Simulation summary

Q: What does rev-vdW-DF2 give for MoOCl4* → MoCl4* + O* on Mo(321) already carrying 10.8 × 10¹⁴ H adatoms/cm² (A = 1.11 nm²) (remark: the barrier may be too high, as the path starts above the reactants' lowest state; the layer rearranges into a higher form than its reference, and a lower one may exist; further bonds break past the saddle)?
A: The length of the breaking Mo-O bond in the transition state is 2.14 angstrom, the transition-state imaginary-mode wavenumber with immobile slab atoms, sign dropped is 42 1/cm, the total net Bader charge of the adsorbed species in the TS geometry is -2.06 e and the ZPE difference between transition state and initial state is -0.02 eV.